{"formula": "orthorhombic AuY2", "sg": "Pnma", "case": "Cd incorporated on the Au sublattice, substitution level 1/8", "xc": "HSE12", "electronic density of states near the Fermi level (within about 0.4 eV) [states/eV per atom]": 0.552}
{"formula": "orthorhombic La4Mg3", "sg": "Cmmm", "case": "Sn incorporated on the Mg sublattice, substitution level 1/12", "xc": "optB88-vdW", "electronic density of states near the Fermi level (within about 0.4 eV) [states/eV per atom]": 1.405}
{"formula": "Mg3ZrPt2", "sg": "Pmc21", "case": "neutral Mg vacancy (next to 6 Mg, 4 Pt and 2 Zr), 24-atom cell", "xc": "DFT-r2SCAN", "electronic density of states near the Fermi level (within about 0.4 eV) [states/eV per atom]": 0.504}
{"formula": "tetragonal Nb2TaZr", "sg": "P4/mmm", "case": "W incorporated on the Nb sublattice, x_W = 12.5%", "xc": "mBEEF", "electronic density of states near the Fermi level (within about 0.4 eV) [states/eV per atom]": 1.437}
{"formula": "SrMg2PtIn", "sg": "I4mm", "case": "Hg substituting for In, 1 in 5", "xc": "r2SCAN+SOC", "electronic density of states near the Fermi level (within about 0.4 eV) [states/eV per atom]": 0.489}
{"formula": "Fe3Co2Pt3Ni4", "sg": "Pm", "case": "neutral Ni vacancy (next to 2 Co, 4 Fe and 6 Ni), 24-atom cell", "xc": "DFT-HSE06", "electronic density of states near the Fermi level (within about 0.4 eV) [states/eV per atom]": 0.299, "spin polarization around the Fermi energy [%]": -29.22, "total magnetization of the cell [Bohr magnetons]": 36.04, "largest local spin magnetic moment μ_spin [Bohr magnetons]": 3.531}
{"formula": "tetragonal Mo5NbTi2", "sg": "I4/mmm", "xc": "DFT-HSE06", "electronic density of states near the Fermi level (within about 0.4 eV) [states/eV per atom]": 0.878}
{"formula": "Heusler MnCo2Si", "sg": "Fm-3m", "case": "W substituting for Mn, 1 in 8", "xc": "SCAN+rVV10", "electronic density of states near the Fermi level (within about 0.4 eV) [states/eV per atom]": 0.252, "spin polarization around the Fermi energy [%]": 98.71, "total magnetization of the cell [Bohr magnetons]": 39, "largest local spin magnetic moment μ_spin [Bohr magnetons]": 3.277}